the Ca-Al-La-Ga compound CaAlLaGa in F-43m was studied in PET-OMat-S (machine-learned potential), where its bulk modulus equals 42 GPa.

In2NAs in P3m1 (+1.5% biaxial strain in the (10-10) plane) was studied in DFT-r2SCAN (remark: doubtful), where its electron-phonon coupling constant λ equals 0.271 and its electrons' mean free path at 300 K equals 10.94 nm.